Calculated properties

- AlN(0001) slab with a mixed top termination of 75% Al–OH and 25% Al–H₂O, surface O atom (bonded to H and Al; accepting an H bond from O; level with the adsorbate-free surface's top heavy atom) beside reacted acetic acid (split into C2H3O2 (on Al) and H (on O)), adsorbate coverage of 1.00 per nm²: r2SCAN ΔSCF on r2SCAN+rVV10 geometries (remark: its lab check passed, but had no case like this; the slab has an unscreened polarization field; the surface is metastable, as it has a lower form; the slab's own field lowers the top's lines by roughly 0.55 eV against the substrate's; other products may be lower) BE(O 1s) relative to E_vac of the surface prior to adsorption (single-line experimental calibration) 536.19 eV
- (101) surface of α-cristobalite SiO₂ with a single-silanol density of 4.9 nm⁻², C atom (in C5H7CuO2; bonded to 3 H and C; one of 2 alike) of the adsorbed product of the step O-H* + Cu(acac)2 → O-Cu(acac)* + Hacac, adsorbate coverage of 0.61 per nm²: r2SCAN on r2SCAN+rVV10 geometries (remark: the product may have lower forms) ground-state partial charge on C from Bader analysis 0.02 e, C Bader charge (core-hole state, incl. hole charge) -1.13 e, screening electrons gained by the adsorbate with the core hole (Bader count, which overstates charge transfer) 0.12, difference between the highest and lowest initial-state C 1s shifts of like atoms 0.15 eV
- GaP (#216), interstitial nickel at the 90° Shockley partial with an gallium core, Burgers vector 1/6⟨112⟩, line along ⟨110⟩, glide plane (111), core structure: glide set, with the double-period reconstruction, one defect per 15.4 Å of line: DFT (r2SCAN) (remark: this method missed its lab check in Si) binding energy to the dislocation in charge state 0 (positive = attractive) 0.58 eV
- β-Si3N4 (P63/m), P on N's site, 6h N site, charge -2, P relaxed off the site: hybrid DFT (HSE06) (remark: its small supercell probably lowers the symmetry) on-site IFC of P (softest axis) 6.2 eV/Å², P self-force constant in the principal direction of intermediate stiffness 24.7 eV/Å², P self-force constant along the stiffest principal axis 32.6 eV/Å²
- bare, unpassivated (100) TiN, N atom (in C4H10N; bonded to 2 C, and to Ti of the surface) of the adsorbed product of the step Ta(NtBu)(NEt2)3 → Ta(NtBu)(NEt2)2* + NEt2*, adsorbate coverage of 0.86 per nm²: PBEsol ΔSCF on r2SCAN+rVV10 geometries (remark: not checked against measurements; the product may have lower forms; the hole is probably overscreened in this small cell) core-level N 1s binding-energy shift (relative to N bonded to 2 C and Ta in gaseous Ta(NtBu)(NEt2)3, after adding the adsorbate-free surface's work function) -2.15 eV
- amorphous In-Ga oxide (In:Ga = 1:5), O atom (bonded to 1 In and 2 Ga; 2.99 Å from the defect) at an O vacancy with one H 2.9 Å away (charge -1; as H on metal; the missing O was bonded to 4 Ga; the metals nearest to the vacant site are Ga at 1.4 Å, Ga at 1.5 Å, Ga at 2.4 Å, Ga at 3.5 Å and Ga at 3.8 Å): HSE06 on r2SCAN geometries (remark: such values missed their lab check; a learned potential made the glass; metals trap two of the electrons, and in HSE06 such forms are almost never as stable as charge +1) ¹⁷O quadrupole coupling C_Q (eQV_zz/h) 6.27 MHz
- short-circuited capacitor of tetragonal P4mm PbZr₀.₅Ti₀.₅O₃(001) with Rh-terminated RhAl(001) electrodes, 17 cation planes thick, ending in PbO, ordered alloy, CsCl-type RhAl strained to fit the film, abrupt single-domain model: HSE06 band edges on the r2SCAN+rVV10 line-up (remark: this method missed its lab check; the electrode is strained by up to 5.2%) n-type SBH (polarization away from the interface) 1.70 eV, electron injection barrier at the electrode to which the polarization points 1.28 eV, Φ_p (P pointing away from the interface) 1.84 eV, Schottky barrier for holes Φ_Bp (P toward the contact) 2.25 eV
- reaction Rh(C2H4)2(Cp)* → Rh(C2H4)(Cp)* + C2H4* on Rh(211) precovered with 7.9 NH per nm², supercell area of 1.78 nm²: rev-vdW-DF2 (remark: the layer rearranges into a higher form than its reference, and a lower one may exist) Rh-C bond length in the transition state (breaking bond) 2.36 Å, TS imaginary mode frequency with a frozen slab (absolute value) 105 cm-1, net Bader charge of the adsorbate at the transition state -0.42 e, ZPE correction to E_a,fwd -0.11 eV
- Si(111), with one OH on each top Si atom, etch step (*Si)3Si(OH) + HF(g) + HF(g) → (*Si)3SiF + HF(g) + H2O(g) (HF replacing OH, with a second HF as the proton's relay), 1.15 nm² cell: transition-state theory on r2SCAN+rVV10 (remark: this method missed its lab check on barriers; a higher saddle may lie on the way; the products lie above the transition state) decadic logarithm of the barrier-crossing rate constant in s⁻¹ from the adsorbed state at 25 °C -5.1, decadic logarithm of the barrier-crossing rate constant in s⁻¹ from the adsorbed state at 250 °C 2.6, decadic logarithm of the barrier-crossing rate constant in s⁻¹ from the adsorbed state at 600 °C 6.6
- Ru₂Al₃ (#139), vacancy-assisted vanadium migration, occupying the Ru lattice site, associated with a missing Ru atom: DFT (r2SCAN) (remark: not checked against measurements; an upper bound; activation energies built on it missed their lab check) migration barrier within the (001) plane 3.13 eV, E_m (3D), upper bound 6.64 eV, peak energy of the highest impurity–vacancy exchange step, measured from the most strongly bound impurity–vacancy pair 2.63 eV
- Ta₂N (#162), Wᵢ center: PBEsol on r2SCAN geometries (remark: not checked against measurements) heat of solution of W from bulk tungsten 7.92 eV
- C (Fd-3m), Be on C's site next to Sn on C's site, charge -1, spin 1/2, about C3v symmetry, nucleus: Be with 6 C at 1.62 to 2.06 Å and 1 Sn at 1.96 Å, part of the defect and with the most spin: hybrid DFT (HSE06) atomic p spin population ρ_p (PAW sphere) 0.133 electrons
- CoSi₂ (#225), helium trapped by the silicon vacancy, He with 7 Si and 6 Co neighbors: DFT (r2SCAN) Bader charge on He -0.12 e, V_Bader(He) 4.3 Å3
- adsorbate-free Mo (110) facet, C atom (bonded to 3 H and O; one of 3 alike) of intact adsorbed Si(nPr)(OMe)3, adsorbate coverage of 0.65 per nm²: r2SCAN+rVV10 (remark: at best metastable, as a reacted form is lower) bond distance R(C–H) 1.09 Å, bond distance R(C–O) 1.45 Å, height above the topmost non-hydrogen atom of the adsorbate-free surface 3.1 Å
- tetragonal SrTiO₃, Ir_{Ti} center, charge 0, spin 1/2, about C1 symmetry, nucleus: Ir with 6 O at 1.95 to 2.01 Å, part of the defect and with the most spin: PBEsol on HSE06 geometries (remark: transition-metal guests' couplings missed their lab check; much of the isotropic part may be the PAW potential's error; the PAW potential made test molecules' isotropic parts too large; some of the distortion may be the host's own; the orbital term is left out, and may be large; the isotropic part lacks core polarization) A_iso(¹⁹³Ir) -48.1 MHz
- the reaction Si2H6* → SiH3SiH2* + H* on Ir(111) precovered with 2.5 Me-amd per nm², 1.61 nm² cell, Me-amd: N,N'-dimethylacetamidinate: r2SCAN+rVV10//rev-vdW-DF2 (remark: the same calculation in rev-vdW-DF2 missed its lab check on clean surfaces' barriers; it may split as it lands; the saddle is mainly another motion than the bond's breaking; further bonds break past the saddle) barrier height from the adsorbed reactant to the transition state 0.18 eV
- antipolar o-HfO₂ (100) film (Pbca, freestanding, 6 cation layers thick), orientation given for a 10.0 × 5.2 × 5.0 Å bulk cell, each surface carrying 2 adsorbed NH₃ per 26 Å²: PBEsol on r2SCAN+rVV10 geometries (remark: not checked against measurements) γ_surf (mean of both faces, relative to the crystal and free NH3 at 0 K) 0.4 J/m^2, total energy referenced to the bulk monoclinic (P21/c) crystal and isolated NH₃ molecules at T = 0 K 144.4 meV per cation
- amorphous InGaZnO4 of low density (5.24 g/cm³), O atom (neighbours Zn at 1.91 Å (which has 3 O), Ga at 1.91 Å (3 O), Zn at 1.92 Å (4 O), Zn at 2.11 Å (4 O); 2.74 Å from the defect) at an O vacancy (charge 0; the missing O was bonded to 1 In, 1 Ga and 1 Zn; nearest metals In at 1.4 Å, Ga at 1.4 Å, Zn at 2.6 Å, Zn at 3.4 Å and Zn at 3.5 Å), 1 eV broadening, energy scale calibrated to ZnO's measured peak: r2SCAN with a full core hole (remark: such values missed their lab check; a learned potential made the glass) O K-edge absorption onset at a cross section of 0.25 Mb 532.30 eV, spectral centroid E_c of the oxygen K-edge absorption in the range 528 to 548 eV 538.80 eV, O K-edge XAS peak position (1st of 4 peaks) 535.2 eV, absorption peak position E_peak at the O K edge (peak 2 of 4) 537.2 eV, position of the 3rd of 4 oxygen K-edge X-ray absorption peaks 541.8 eV, O K-edge XAS peak position (4th of 4 peaks) 545.2 eV
- first-order saddle point on the gas-phase ligand-exchange pathway from ReCl₅ + BH₃ to ReHCl₄ + BH₂Cl, step 1 of 2 on the triplet surface: ωB97X-V r_B–Cl (bond formed during the reaction) 2.56 Å, Mayer bond order of the new B–Cl bond made by the reaction 0.17
- amorphous indium-zinc oxide (1:2 In:Zn), O atom (neighbours Zn at 1.92 Å (which has 4 O), Zn at 1.98 Å (5 O), In at 2.07 Å (6 O)), defect-free, melt-quenched sample 3, broadened by 1 eV, energy scale aligned to the experimental peak of ZnO: r2SCAN with a full core hole (remark: not checked against measurements; a learned potential made the glass) X-ray absorption cross-section σ at O K-edge peak 1 of 3 1.22 Mb, X-ray absorption cross-section σ at the 2nd of 3 O K-edge peaks 0.59 Mb, O K-edge XAS peak height (absolute cross section, 3rd of 3 peaks) 0.49 Mb
- bixbyite In₂O₃ (#206), nearest-neighbor Ti_{In}–N_{O} pair, most stable geometry for each charge state: hybrid DFT (HSE06) (remark: not checked against measurements) P_min (q = 0), lowest principal value of the elastic dipole tensor P_ij (P > 0 for expansion) -7.5 eV, second-largest principal component of the elastic dipole tensor for charge state 0 (positive if the defect expands the lattice) -7.0 eV, maximum eigenvalue of the elastic dipole tensor P_ij for q = 0 (positive = expansive) -6.5 eV
- HfSiO₄ (#141), nearest-neighbor V_{O}–La_{Hf} pair, charge -1, atom: O with 1 Si at 1.60 Å, 1 Hf at 2.16 Å and 1 La at 2.35 Å, 2.4 Å from the defect: r2SCAN ΔSCF (remark: such values missed their lab check) O 1s core-level shift relative to the perfect crystal -0.74 eV, initial-state O 1s binding-energy shift with respect to the pristine crystal -0.76 eV, core-hole screening component of the oxygen 1s XPS chemical shift vs. the defect-free crystal 0.02 eV
- α-Al₂O₃ (#167), Ta_{Al} center, charge -3, spin 1/2, about C1 symmetry, nucleus: Al with 6 O at 1.72 to 2.02 Å, 3.5 Å from the atom with the most spin: PBEsol on HSE06 geometries (remark: this charge is never the stable one; the isotropic part lacks core polarization) isotropic hyperfine parameter a for ²⁷Al 15.5 MHz, ²⁷Al anisotropic hyperfine constant b (A∥ = a + 2b) 0.99 MHz
- reaction H2* + Cl* → HCl* + H* on Ru/Si-terminated CsCl-type RuSi(110) precovered with 8.2 Cl per nm², supercell area of 0.97 nm²: optB88-vdW//rev-vdW-DF2 (remark: the same calculation in rev-vdW-DF2 missed its lab check on clean surfaces' barriers; the layer rearranges into a higher form than its reference, and a lower one may exist; the surface itself rearranges; the layer has a lower arrangement that the search missed; the search may have missed a lower arrangement of the layer) E_a relative to separately adsorbed reactants 1.05 eV
- gas-phase dissociative ionization e⁻ + InMe(NHtBu) → In(NHtBu)⁺ + CH3 + 2 e⁻: CCSD(T)//ωB97X-D3(BJ) (remark: not checked against measurements) E_th (thermochemical, 0 K) 7.98 eV
- luzonite-type Ga₃AlAs₄, Cᵢ center, alloy with an ordered atomic arrangement: hybrid DFT (HSE06) (remark: a lower state may be missing; this method missed its lab check) most positive thermodynamically stable charge state 1 e
- thermal ALD of Ni2Al3 on Al-terminated Ni2Al3(10-11) from NiCp2, then Al(N(CH3)2)3, then H2, doses: 10 Pa for 2 s then 100 Pa for 10 s then 100 Pa for 10 s, with 5 s purges: a mean-field microkinetic model on rev-vdW-DF2 (worse than guessing on published processes) (remark: this model missed its lab check; the model has no sink for the precursor's carbon, so any that stays limits growth; saturation is unsure, as dense layers rebuild the surface; no growth of Ni2Al3, with solid C favoured; that may be false, as this functional puts deposition too far uphill; not yet steady) net Al loading per cycle at T = 300 °C 0.025 atoms/nm², net Ni loading per cycle at T = 300 °C 0.00 atoms/nm²
- decomposition of SiH₃CH₃* to CH₃* + SiH₃* on t-MoSi₂(112) with Si termination and a precoverage of 16.9 Si/nm², supercell area of 1.24 nm²: r2SCAN+rVV10//rev-vdW-DF2 (remark: the same calculation in rev-vdW-DF2 missed its lab check on clean surfaces' barriers; the layer has a lower arrangement that the search missed; the surface itself rearranges; counts from the reactant's rearranged layer; the top may be too high, as its layer is in a higher form than the reactant's) TS energy vs. gas-phase reactant 1.09 eV
- Al(CH₃CH(CH₂)CH₃)2(CH₂CHCH₂)* → Al(CH₃CH(CH₂)CH₃)(CH₂CHCH₂)* + CH₃CH(CH₂)CH₃* step on an Al-terminated NiAl(100) slab: RPBE//rev-vdW-DF2 barrier height from the adsorbed reactant to the transition state 0.34 eV, TS energy vs. gas-phase reactant -0.78 eV
- amorphous In-Ga-Zn oxide (In:Ga:Zn = 2:1:2), In atom (bonded to 4 O; to 5 O without the defect; 2.44 Å from the defect) at an O vacancy (charge +2; the missing O was bonded to 2 In, 1 Ga and 1 Zn; nearest metals Ga at 2.1 Å, Zn at 2.4 Å, In at 2.4 Å, In at 2.7 Å and Ga at 3.0 Å): LAK on r2SCAN geometries (remark: such values missed their lab check, which had only other elements; a learned potential made the glass; includes a lasting rearrangement of the glass) QCC C_Q for In-115 226 MHz
- amorphous indium-zinc oxide (2:1 In:Zn), Zn atom (bonded to 4 O; 3.20 Å from the defect) at interstitial H (charge +1; as a hydroxyl; nearest metals Zn at 2.5 Å, In at 2.6 Å, In at 2.7 Å, In at 3.1 Å and Zn at 3.1 Å): DFT (r2SCAN) (remark: not checked against measurements; a learned potential made the glass; includes a lasting rearrangement of the glass; without the cell's charged background, about 0.2 eV higher per unit of positive charge; with the core hole its sign may differ) initial-state Zn 1s core-level shift (CLS) from the mean Zn binding energy in the defect-free film -0.15 eV, ΔE_B(Zn 1s, initial state) with respect to the same site in the defect-free cell -0.31 eV
- reaction Ru(hfac)2(CO)2(g) + SiH4(g) → Ru(s) + SiH3OC(CF3)(CHC(CF3)(O))(g) + Hhfac(g) + 2 CO(g), Hhfac: hexafluoroacetylacetone (enol), hfac: hexafluoroacetylacetonate: ωB97M(2) with measured sublimation enthalpies (remark: the same calculation in ωB97M-V missed its lab check) reaction enthalpy at 298 K 1.28 eV